DFT results

Q: What does HSE06 hybrid DFT give for MgScON (P4/mmm)?
A: The calculated least direct gap is 2.01 eV and the calculated band gap with spin-orbit coupling is 1.99 eV.